r²SCAN predicts that Ca3PtO6 (space group R-3) has a stiffness coefficient c11 of 182 GPa, a stiffness coefficient c12 of 81.0 GPa, a stiffness coefficient c13 of 88.9 GPa, a stiffness coefficient c33 of 138 GPa, a stiffness coefficient c44 of 38.5 GPa and a stiffness coefficient c14 of 1.7 GPa. r²SCAN predicts that ZnIn4Ga3 (space group C2/m) (remark: elastically unstable) has a stiffness coefficient c46 of -4.2 GPa. r²SCAN predicts that Sc3NbMn8 (space group P1) has a stiffness coefficient c45 of 1.3 GPa, a stiffness coefficient c46 of -1.5 GPa and a stiffness coefficient c56 of 8.7 GPa. r²SCAN gives SrRhAs (space group P213) a stiffness coefficient c11 of 95.9 GPa, a stiffness coefficient c12 of 76.2 GPa and a stiffness coefficient c44 of 32.1 GPa. r²SCAN+rVV10 gives AgPb4O4Cl (space group P4/n) a stiffness coefficient c16 of 10.3 GPa. r²SCAN+rVV10 predicts that C11H15N3O3 (space group P21) has a stiffness coefficient c46 of -1.8 GPa. r²SCAN predicts that Mn3Si (space group Pmmn) has a stiffness coefficient c44 of 68.9 GPa, a stiffness coefficient c55 of 43.6 GPa and a stiffness coefficient c66 of 67.2 GPa. r²SCAN gives Y4Ir7Ge6 (space group Im-3m) a stiffness coefficient c11 of 294 GPa, a stiffness coefficient c12 of 109 GPa and a stiffness coefficient c44 of 113 GPa.